Calculated properties

A sheet of TaMoS2Se2 (P2/m) (1 layer) was studied in DFT-LDA (remark: doubtful: it includes the strain energy of another functional's geometry), where its formation energy equals -0.89 eV/atom.
Within r2SCAN meta-GGA, ZnGaSnSb₃ (Imm2) (remark: doubtful: it includes the strain energy of another functional's geometry) is found to have a formation energy of -0.12 eV/atom.
A sheet of InSbGeTe4 (R3m) (1 layer) was studied in DFT-LDA, where its formation energy equals -0.12 eV/atom.
Within MACE-MPA-0 (machine-learned potential), titanium monosulphide (P6₃/mmc) is found to have a formation energy of -1.45 eV/atom. In the lab, it shows a formation enthalpy of -271.96 kJ/mol (NiAs type, 298 K).
Within DFT (PBEsol), GeSeO (P31) is found to have a formation energy of -0.82 eV/atom.
Tl₃InTe₂ (Cm) was studied in PET-OMAD-S (machine-learned potential), where its formation energy equals -0.19 eV/atom.
Within PET-OMat-S (machine-learned potential), In₂SnBr₂I₂ (C2/m) is found to have a formation energy of -0.72 eV/atom.
SrAgCrTe₃ (P2₁/m) was studied in DFT-LDA (remark: doubtful: it includes the strain energy of another functional's geometry), where its formation energy equals -0.56 eV/atom.
Within WC, Na₃H₂I (Immm) (remark: doubtful: it includes the strain energy of another functional's geometry) is found to have a formation energy of -0.60 eV/atom.
ZrTi₃Se₁₂ (Cm) was studied in rev-vdW-DF2, where its formation energy equals -0.91 eV/atom.
Within PET-OMat-S (machine-learned potential), Y₃Sc₂InN₆ (C2/m) is found to have a formation energy of -1.45 eV/atom.
Within DFT (PBEsol), AgInSn (P2/m) is found to have a formation energy of -0.01 eV/atom.
MgCd3Zn2Te2S4 (Cm) was studied in DFT-LDA (remark: doubtful: it includes the strain energy of another functional's geometry), where its formation energy equals -0.69 eV/atom.
YSc2In3N6 (Cm) was studied in SevenNet-0 (machine-learned potential), where its formation energy equals -0.81 eV/atom.
Within DFT (PBEsol), LaAuAl (Imm2) is found to have a formation energy of -0.75 eV/atom.
Sr2CdSb2 (Cmc21) was studied in MACE-MPA-0 (machine-learned potential), where its formation energy equals -0.83 eV/atom.
Within r2SCAN meta-GGA, Ba₅ZnCd₅ (Amm2) is found to have a formation energy of -0.28 eV/atom.
Within DFT (PBEsol), Ba₄Mg₄PbGe₃ (I4mm) is found to have a formation energy of -0.56 eV/atom.
Sc₄Rh₃Cu (P4/mmm) was studied in r2SCAN+SOC (remark: doubtful: it includes the strain energy of another functional's geometry), where its formation energy equals -0.88 eV/atom.
Sr₂Sn₂Se₃S (Cm) was studied in HSE06 hybrid DFT, where its formation energy equals -1.35 eV/atom.
VCr₄Ir₅ (P4/mmm) was studied in r2SCAN meta-GGA, where its formation energy equals -0.14 eV/atom.
A sheet of MnNi2S6 (C2/m) (1 layer) was studied in r2SCAN+rVV10, where its formation energy equals -0.50 eV/atom.
Ag₂Au₆Sn (Imm2) was studied in vdW-DF2, where its formation energy equals 0.00 eV/atom.
Within HSE06 hybrid DFT, MgAu₄CuAl₂ (R3̄m) (remark: doubtful: it includes the strain energy of another functional's geometry) is found to have a formation energy of -0.39 eV/atom.